With r2SCAN meta-GGA, we obtain for a (111)-oriented surface of tetragonal CaAuSi₃ (I4mm) a surface energy of 0.81 J/m².
With r2SCAN meta-GGA, we obtain for a (011̄1)-oriented surface of trigonal Cs₂TlIBr₂ (P3̄m1) a surface energy of 0.11 J/m².
With r2SCAN meta-GGA, we obtain for a (331)-oriented surface of cubic LiPd₂Sn (Fm3̄m) a surface energy of 1.01 J/m².
Calculations on the (100) surface of Sn16O31 (Fmm2) with r2SCAN meta-GGA yield a surface energy of 1.30 J/m².
Calculations on a (11̄0)-oriented surface of triclinic Cu₂InAlSe₃S (P1) with r2SCAN meta-GGA yield a surface energy of 0.46 J/m².
Calculations on the (10-14) surface of Y2NbC2 (P-3m1) with r²SCAN+rVV10 yield a surface energy of 1.97 J/m².
With r2SCAN meta-GGA, we obtain for a (100)-oriented surface of orthorhombic AuIr₃O₈ (Cmmm) a surface energy of 1.11 J/m².
With r2SCAN meta-GGA, we obtain for a (211)-oriented surface of tetragonal Sc₂TeO₆ (P4₂/mnm) a surface energy of 1.46 J/m².
With r2SCAN meta-GGA, we obtain for a (210)-oriented surface of orthorhombic LaPrFeN₂ (Pnma) a surface energy of 0.96 J/m².
Calculations on a (112̄2)-oriented surface of trigonal InGaTeO₆ (P312) with r2SCAN meta-GGA yield a surface energy of 1.36 J/m².
Calculations on the (100) surface of Pb2Se11 (P21212) with r²SCAN+rVV10 yield a surface energy of 0.18 J/m².
Calculations on a (110)-oriented surface of monoclinic Ag₂HgGeSe₃S (Cm) with r²SCAN+rVV10 yield a surface energy of 0.40 J/m².
With r2SCAN meta-GGA, we obtain for a (100)-oriented surface of cubic ScCo₄In (F4̄3m) a surface energy of 1.95 J/m².
Calculations on a (100)-oriented surface of triclinic Y₇Ta₃O₁₈ (P1̄) with r2SCAN meta-GGA yield a surface energy of 1.31 J/m².
With r2SCAN meta-GGA, we obtain for a (001)-oriented surface of tetragonal Cu₂HgTiSe₄ (I4̄2m) (remark: may be polar) a surface energy of 0.94 J/m².
With r2SCAN meta-GGA, we obtain for a (010)-oriented surface of triclinic La₄HfTiNb₂O₆N₆ (P1) a surface energy of 1.49 J/m².